DFT results

r²SCAN+rVV10//rev-vdW-DF2 predicts that the elementary step Ru(C₆H₆)* + * → Ru* + C₆H₆* on Ru(101̄5) (remark: the same calculation in rev-vdW-DF2 missed its lab check) has an ETS − EIS, with the adsorbed reactant as initial state of 0.86 eV.